Computed values

With GGA-PBE, we obtain for ZrTiGe$_{2}$ [R$\bar{3}$m] (uniaxial strain ∥ [0001]: -1.6%) an average lateral strain of 0.701 %.

Calculations on Ir3VO6 [R3] with rev-vdW-DF2 yield a max. atomic spin moment m$_{s}$ of 1.784 μB.

With LDA, we obtain for TaNbO5 [Pm] (at 4 GPa) (remark: doubtful) a minimum first-shell distance around Ta of 1.893 angstrom.

Calculations on GeSc$_{2}$Se$_{2}$Te$_{2}$ [I$\bar{4}$m2] (4 GPa) with SCAN yield a calculated energy band gap of 0.21 eV.